Simulation summary

| Formula | Method | Remark | Intrinsic activation energy of the surface step, from the adsorbed reactant [eV] |
|---|---|---|---|
| loss of one Cl atom from adsorbed RhCl(CO) to the Rh(100) surface, leaving Rh(CO)* and Cl* | r²SCAN+rVV10//rev-vdW-DF2 | the same calculation in rev-vdW-DF2 missed its lab check | 0.09 |
| reaction IrO(Cp)* → Ir(Cp)* + O* on Ir(100) | rev-vdW-DF2 | this method missed its lab check; an adsorbate's ring lies on the surface, and has nearly left its metal | 0.60 |